Calculated properties

Mo(110)-(2×1)-O (θ = 1/2, 3-fold hollow sites), surface Mo atom (bonded to O and 10 Mo, and to C of the adsorbate; 1.0 Å below the adsorbate-free surface's top heavy atom) beside intact adsorbed Mo(CO)6, areal coverage of 0.89 per square nanometer by r2SCAN ΔSCF on r2SCAN+rVV10 geometries (remark: its lab check passed, but had no case like this; at best metastable, as a reacted form is lower) -> Mo 3d5/2 binding energy (referenced to the Fermi level, calibrated to one measured line) 228.00 eV, E_B(Mo 3d5/2) − E_B(substrate Mo 3d5/2) 0.10 eV, initial-state contribution to the Mo 3d5/2 core-level shift relative to the substrate peak 0.18 eV, core-hole screening contribution to the Mo 3d5/2 BE shift relative to the substrate signal -0.08 eV